Simulation summary

1. Pt1 S7 Sn1 Te1 V2 in Cm: DFT-LDA magnetic moment 0.15 μB per atom
2. Ag2 Co3 Cu2 in R3m, (11-20)-oriented surface, 5.2 Å thick film: DFT (PBEsol) magnetic moment 0.74 μB per atom
3. As1 Cu1 Fe1 O6 Sb1 in R3: HSE06 hybrid DFT magnetic moment 0.30 μB per atom
4. Cr2 Mn1 O8 W1 in Cmmm: WC (remark: not the ground state) magnetic moment 0.74 μB per atom
5. Al1 C1 Cr1 Zr1 in P-6m2: HSE06 hybrid DFT magnetic moment 0.44 μB per atom
6. Br4 Cl2 Re1 Tl2 in C2/m, (110)-oriented surface, 11.5 Å thick film: PBEsol+SOC (remark: not the ground state) magnetic moment 0.33 μB per atom
7. Ti3CrN4 in R-3m, (11-20) surface, 5.9 Å film: r2SCAN meta-GGA magnetic moment 0.37 μB per atom
8. NbFeCoGa in F-43m: MS2 magnetic moment 0.25 μB per atom
9. Cu1 Fe1 O3 S1 Sr2 in P4/nmm: PBEsol+SOC (remark: doubtful: a reported test of magnetic order or of stability may not show what is said of it) magnetic moment 0.54 μB per atom
10. Cu1 Ge1 O3 in C2/m: r2SCAN meta-GGA (remark: not the ground state) magnetic moment 0.20 μB per atom
11. Co2 Fe2 Ni1 in I4mm, (110)-oriented surface, 6.9 Å thick film: r2SCAN+rVV10 magnetic moment 2.07 μB per atom
12. Fe5 Si1 in P-3m1, (11-20)-oriented surface, 3.9 Å thick film: PBEsol+SOC magnetic moment 1.88 μB per atom